First-principles data

r²SCAN on HSE06 geometries predicts that N on Si's site next to Pt on Si's site in diamond cubic Si in Fd-3m (charge 0, spin 1/2, about C1 symmetry, nucleus: Pt with 3 Si at 2.33 to 2.37 Å and 1 N at 2.48 Å, part of the defect and with the most spin) (remark: transition-metal guests' couplings missed their lab check; this charge is never the stable one; the orbital term is left out, and may be large; in a test radical the isotropic part was over 25% off the all-electron value) has an anisotropic ¹⁹⁵Pt hyperfine coupling constant b (A∥ = a + 2b) of 258 MHz. r²SCAN on HSE06 geometries gives Pt on Zn's site in wurtzite ZnO in P63mc (charge +2, spin 1, about C3v symmetry, nucleus: Pt with 5 O at 2.00 to 2.03 Å, part of the defect and with the most spin) (remark: transition-metal guests' couplings missed their lab check; the ground state is unsure; the orbital term is left out, and may be large; in a test radical the isotropic part was over 25% off the all-electron value) an anisotropic ¹⁹⁵Pt hyperfine coupling constant b (A∥ = a + 2b) of -238 MHz. DD-PBE0 on HSE06 geometries gives interstitial Pt in beta-Si3N4 in P63/m (charge -1, spin 1/2, about C3h symmetry, nucleus: Pt with 9 N at 2.55 to 2.93 Å and 3 Si at 2.58 Å, part of the defect and with the most spin) (remark: transition-metal guests' couplings missed their lab check; this charge is never the stable one; the orbital term is left out, and may be large) an anisotropic ¹⁹⁵Pt hyperfine coupling constant b (A∥ = a + 2b) of 18.5 MHz. DD-PBE0 on HSE06 geometries gives a Pt dopant on a Ga site in gallium(III) nitride (charge 0, spin 3/2, about C3v symmetry, nucleus: Pt with 4 N at 2.09 to 2.10 Å, part of the defect and with the most spin) (remark: transition-metal guests' couplings missed their lab check; the orbital term is left out, and may be large) an anisotropic ¹⁹⁵Pt hyperfine coupling constant b (A∥ = a + 2b) of 2.29 MHz. DD-PBE0 on HSE06 geometries predicts that a Pt dopant on a Ga site in IGZO in #10 (Ga and Zn ordered in rows, charge 0, spin 1/2, about Cs symmetry, nucleus: Pt with 5 O at 2.02 to 2.18 Å, part of the defect and with the most spin) (remark: transition-metal guests' couplings missed their lab check; the orbital term is left out, and may be large) has an anisotropic ¹⁹⁵Pt hyperfine coupling constant b (A∥ = a + 2b) of 244 MHz.